At the r2SCAN level, La6Ni3Sn14 in Pmm2 shows a formation energy from the elements of -0.66 eV atom⁻¹. According to r2SCAN, Ta3NbIn2C2 in P3m1 has a formation energy from the elements of -0.48 eV atom⁻¹. At the r2SCAN level, NaTi5Se8 in C2/m shows a formation energy from the elements of -1.36 eV atom⁻¹. At the r2SCAN level, Eu4Ir in I4_1/amd shows a formation energy from the elements of -0.31 eV atom⁻¹. According to r²SCAN+U, V3O4F2 in P-1 has a formation energy from the elements of -2.72 eV atom⁻¹. At the r2SCAN level, Mg16AgAl12 in Cm shows a formation energy from the elements of -0.03 eV atom⁻¹. At the r2SCAN level, Cr2Ni5Rh2 in P-1 shows a formation energy from the elements of 0.02 eV atom⁻¹. At the r2SCAN level, Bi6NbO12 in R-3 shows a formation energy from the elements of -1.54 eV atom⁻¹. At the r²SCAN+rVV10 level, Y6GaSe4 in Cmcm shows a formation energy from the elements of -1.65 eV atom⁻¹. At the r²SCAN+rVV10 level, KPuI6 in R-3 shows a formation energy from the elements of -1.01 eV atom⁻¹. According to r2SCAN, MnCo4Ga5 in P4/mmm has a formation energy from the elements of -0.18 eV atom⁻¹. According to r²SCAN+rVV10, Cs3Cu2Br5 in Pnma has a formation energy from the elements of -1.39 eV atom⁻¹.